First-principles data

Within HISS+SOC, ordered Ta0.125Nb0.875 (space group I4/mmm, #139) is found to have a calculated band gap of 0.00 eV.
the Zr-Fe-Ga-Sn compound Zr6FeGaSn (space group P-6, #174) (-1% biaxial strain in the (0001) plane) was studied in r2SCAN meta-GGA, where its lattice constant a equals 7.867 Å, its lattice constant c equals 3.426 Å, its density equals 7.159 g/cm³, its mean distance to the nearest neighbour equals 2.756 Å, its shortest distance from Sn to its first shell of neighbours equals 3.026 Å and its longest distance from Sn to its first shell of neighbours equals 3.426 Å.
Within DFT (PBEsol), the Nb-Mo compound Nb7Mo (space group P4/mmm, #123) (+1.5% biaxial strain in the (110) plane, other dimensions held) is found to have a calculated band gap of 0.00 eV.
Within SevenNet-l3i5 (machine-learned potential), BaSrHf2O6 (space group Fm-3m) is found to have a shear modulus (Hill average) of 97.89 GPa, a Young's modulus (Hill average) of 244.2 GPa, an elastic constant C11 of 322.5 GPa, an elastic constant C12 of 80.02 GPa, an elastic constant C44 of 84.81 GPa and a Poisson's ratio (Hill average) of 0.247.
the Mg-Cu-Ag-Zn compound MgCuAgZn6 (space group Cm, #8) (+1.5% biaxial strain in the (010) plane, other dimensions held) was studied in r2SCAN meta-GGA, where its density of states within about 0.2 eV of the Fermi level equals 0.259 states/eV per atom, its energy relative to the unstrained cell equals 3.993 meV/atom and its mean in-plane stress, positive in tension equals 2.779 GPa.
Within rMS-RPBEl, the Ag-Cu-Bi compound AgCu2Bi4 (space group R-3m, #166) (at 6 GPa) is found to have a density of states within about 0.2 eV of the Fermi level of 0.421 states/eV per atom.
Within MACE-MPA-0 (machine-learned potential), the lanthanum molybdenum oxide LaMoO4 (space group C2/c, #15) is found to have a lowest optical phonon at the zone centre (negative if imaginary) of 73.96 cm⁻¹.
In experiments on S (Fddd) at ambient pressure, the band gap is 2.6 eV (300 K). elemental sulfur (space group Pnnm, #58) (at 4.5 GPa) was studied in HSEsol, where its calculated band gap equals 2.37 eV.
CuBrI (space group Cmc21, #36) (at 4 GPa) was studied in r2SCAN+D3(BJ), where its volume equals 23.5 Å³/atom.
BeHg2SSe2 (space group Imm2, #44) was studied in HSE06 hybrid DFT, where its volume equals 23.6 Å³/atom.
the Ni-Bi-In compound Ni5BiIn9 (space group P31m, #157) was studied in DFT (PBEsol), where its volume equals 19.5 Å³/atom.
Within DFT (PBEsol), the Ti-V-Ir compound Ti3V3Ir2 (space group R32, #155) is found to have a formation energy of -0.55 eV/atom.